First-principles data

Q: What does ωB97M-V//ωB97X-D3(BJ) give for gaseous GaCl(hmds) (name: (bis(trimethylsilyl)amido)chlorogallium) (remark: not checked against measurements)?
A: The adiabatic ionization energy is 6.47 eV.

Task: estimate the r2SCAN-D4//ωB97X-D3(BJ) result for gaseous VCl3(NEt2) (name: trichloro(diethylamido)vanadium) (remark: not checked against measurements; the double hybrid and the other functionals disagree; the ion is at best metastable).
Answer: adiabatic ionization energy 7.75 eV

Q: What does r2SCAN-D4//ωB97X-D3(BJ) give for gaseous SbCl2(OtBu) (name: (tert-butoxo)dichloroantimony) (remark: not checked against measurements; the ion is at best metastable)?
A: The adiabatic ionization energy is 9.06 eV.

Task: estimate the B2GP-PLYP-D3(BJ)//ωB97X-D3(BJ) result for gaseous Se(tBu)2 (name: bis(tert-butyl)selenium) (remark: not checked against measurements).
Answer: adiabatic ionization energy 7.64 eV